First-principles data

We ran DFT-r2SCAN on the point defect Ta_{Rh} in RhSi [Pnma] (remark: not checked against measurements; may not be converged with the cell's size) and found that its Ta impurity formation energy, referenced to bulk Ta and bulk Rh is 2.01 eV. When H loss from adsorbed SiH₃CH₃ to give SiH₂CH₃* and H* on the Co/Si termination of CoSi(100) after preadsorption of 3.4 CH₂CHCH₂/nm² (simulation cell of 1.17 nm² in the surface plane) is calculated with harmonic transition-state theory on optB88-vdW//rev-vdW-DF2 (remark: the same calculation in rev-vdW-DF2 missed its lab check on clean surfaces' barriers; the barrier may be too high, as the path starts above the reactants' lowest state; the layer rearranges into a higher form than its reference, and a lower one may exist), the base-10 logarithm of the reaction probability per incident gas molecule at 300 °C, if not blocked by the layer is -1.6. We ran r2SCAN+rVV10 on the reaction Si-O + H2S → Si-SH + H-O of one molecule with one Si-O bond in organosilicate glass (SiCOH) with 25% of its bridges as Si-CH₂-Si (Si₃₂C₁₆O₄₈H₃₂ model) (3 typical bonds, averaged) (remark: barely checked against measurements; the glass is a bond-switching model; probably about 0.2 eV too low, to judge by coupled cluster on molecules; at some sites the attacked bond doesn't fully break) and found that its energy of the activated complex relative to the free gas and the bare glass is 2.24 eV and its ΔE‡ relative to the molecule's lowest minimum beside the bond is 2.47 eV. We ran optB88-vdW//rev-vdW-DF2 on the CHOH* fragmentation step giving CH* + OH* on a HfN(100) slab with an Hf/N mixed termination (remark: the same calculation in rev-vdW-DF2 missed its lab check) and found that its energy barrier for the surface reaction from the adsorbed initial state is 0.43 eV. We ran DFT-r2SCAN on interstitial Pd in amorphous Ru₈₀P₂₀ (largest interstitial voids as initial sites, relaxed, arithmetic mean over sites) (remark: this method missed its lab check; a learned potential made the glass; some hops don't start from their lowest state; single hops understate the barrier to diffusion) and found that its lowest hopping barrier (single jump) is 1.11 eV. We ran DFT-r2SCAN on α-In₂Se₃-type Ga₂Se₂Te QL, atomic order Se-Ga-Se-Ga-Te (bottom first) (polar form = fourfold metal below, reversed form = fourfold metal above, evaluated at the polar form's lattice) (remark: not checked against measurements) and found that its computed band gap Eg is 1.6 eV. We ran DFT-r2SCAN on the point defect Cuᵢ in alpha-Ga₂O₃ (in the q = +1 charge state) and found that its distance between Cu and its 6 nearest O neighbours is 2.13 Å and its distance between Cu and its 2 nearest Ga neighbours is 2.24 Å. We ran DFT-HSE06 on the N-decorated V_O near the interface between SiO₂ and GaN(11̄00) (a-SiO₂ side of interface 1, d = 0.7 Å) (remark: one site in one model) and found that its total spin moment in charge state 0 is 1 Bohr magnetons, its d(N–Si), shortest bond of the N atom, q = 0 is 1.694 Å, its IAO partial charge on N (charge state 0) is -1.09 e and its Hirshfeld spin population of the most spin-polarized atom, N, charge state 0 is 0.77 Bohr magnetons. We ran DFT-HSE06 on a nearest-neighbor Hᵢ–O_{N} pair in wurtzite AlN [P6₃mc] (N↑ − N↓ equivalent to 0 μB at q = +2 and 1 μB at q = +1, higher-lying local minimum at q = +2) (remark: one charge is never the lowest (negative U); the pair isn't bound at some charges; the carrier changes its orbital on the way; one vibration describes it poorly; such barriers missed their lab check, and real ones can be far lower) and found that its classical hole capture barrier at charge +1 from the configuration coordinate diagram is 0.02 eV. We ran DFT-r2SCAN on an O atom (bonded to 2 In, 1 Ga and 1 Zn; 2.55 Å from the defect) at an O vacancy with one H 2.9 Å away (charge -1; as H on metal; the missing O was bonded to 2 In, 1 Ga and 1 Zn; the metals nearest to the vacant site are Ga at 1.4 Å, In at 2.0 Å, In at 2.2 Å, Zn at 2.4 Å and Ga at 3.2 Å) in amorphous In-Ga-Zn-O (In:Ga:Zn = 3:1:1) (remark: such values missed their lab check; a learned potential made the glass; the structure isn't a minimum in HSE06; it may ionize in a larger cell; metals trap two of the electrons, and in HSE06 such forms are almost never as stable as charge +1) and found that its ¹⁷O C_Q is 2.45 MHz and its quadrupole asymmetry parameter η is 0.86. When the point defect Sr_{La} in rhombohedral AlLaO₃ [R3̄c] (total magnetization (μB): 1 for q = 0, 0 for q = -1) is calculated with DFT-HSE06 (remark: from an extrapolated curve; such values missed their lab check), the relaxation energy in charge state 0, from the equilibrium geometry of charge state -1 is 0.81 eV and the dimensionless Huang–Rhys coupling constant S for the defect relaxing in charge state 0 from its charge -1 geometry is 26. We ran LAK ΔSCF on r2SCAN geometries on a Ta atom (bonded to 1 H at 1.88 Å, 1 O at 2.06 Å and 5 N at 2.11 to 2.40 Å; bonded to the added H; 0.4 Å outside the electrode's outer plane) at H on O's site (1.9 Å into the amorphous HfO2 from the electrode's outer plane) in a stack of amorphous HfO2 between TaN(001) electrodes with 4.8 more O per nm² (remark: atoms' shifts narrowly missed their lab check; one small model of the interface; the stack has a lower, rebuilt form; includes a wider rearrangement of the stack; atoms move off their sites) and found that its defect-induced shift in the Ta 4f binding energy of the same atom is -0.53 eV. We ran rev-vdW-DF2 on CH3CC adsorbed on Al/Rh-terminated RhAl(110) precovered with 4.9 AlCl per nm² (1.01 nm² cell) and found that its Bader charge on the adsorbate (net) is -0.65 e, its adsorbate-induced work function change is -0.43 eV and its highest harmonic wavenumber of the adsorbate is 3004 cm-1. We ran LAK on r2SCAN geometries on a Zn atom (bonded to 4 O; 3.85 Å from the defect) at an O vacancy holding two H (charge +2; as one H on metal and a hydroxyl; the missing O was bonded to 2 In, 1 Ga and 1 Zn; nearest metals Zn at 2.0 Å, In at 2.2 Å, In at 2.3 Å, Ga at 2.5 Å and In at 3.4 Å) in amorphous In-Ga-Zn-O (In:Ga:Zn = 1:2:1) (remark: such values missed their lab check; a learned potential made the glass) and found that its electric quadrupole interaction constant C_Q(⁶⁷Zn) is 15.0 MHz. We ran HSE06-D3(BJ)//r2SCAN+rVV10 on the etch step (*Ge)2GeBr2 + HBr(g) → (*Ge)GeBr3 + *GeH (HBr breaking the Ge-Ge back bond; once the site has reacted with 1 HBr) on Ge(111), with one H on each top Ge atom (1.25 nm² cell) (remark: its k-points omit Γ, so the gap may be too wide) and found that its computed Eg of the thin slab before reaction, surface states included is 1.79 eV, its vacuum-referenced highest occupied eigenvalue of the slab prior to the step is -5.39 eV, its energy of the lowest unoccupied state of the initial slab, referenced to vacuum is -3.60 eV, its computed energy gap Eg of the thin slab with its surface states at the transition state is 0.98 eV and its computed thin-slab energy gap with the products still on the surface, taking surface states into account is 1.20 eV. When an extra Be atom in hydrogenated amorphous silicon nitride (SiN:H) with 20% H (mean over cells' lowest sites) is calculated with r2SCAN+rVV10 on r2SCAN geometries (remark: not checked against measurements; the glass is a bond-switching model; the guest binds to a flaw of the glass in some cells), the (0/2+) defect level above the top of the valence band is 1.02 eV.